First-principles data

compound	space group	theory	remark	formation enthalpy [eV atom⁻¹]
Rh2Cu3	R-3m	optB88-vdW	doubtful: it includes the strain energy of another functional's geometry	0.05
AlIrRuMg	F-43m, cubic	hybrid DFT (HSE06)	-	-0.57
VTa2W3	P4/mmm	AM05	doubtful: it includes the strain energy of another functional's geometry	-0.06
MgSrS2O8	P-3m1, trigonal	r2SCAN+D3(BJ)	doubtful: it includes the strain energy of another functional's geometry	-2.36
CsLi2Cl3	Immm, orthorhombic	DFT (r2SCAN)	-	-2.14
ScYLa2O6	P-6m2, hexagonal	DFT (LDA)	doubtful: it includes the strain energy of another functional's geometry	-3.56
Au2IrCd3	P4/mmm, tetragonal	PET-OMAD-S (machine-learned potential)	-	-0.03
CaPtP	I41md	DFT-PBEsol	-	-1.16